Calculated properties

CuAgHf2 in P4mm
functional: GGA-PBEsol
volume: 17.6 Å³ per atom

PdNiTi2 in Cmmm
functional: HSE12
volume: 14.2 Å³ per atom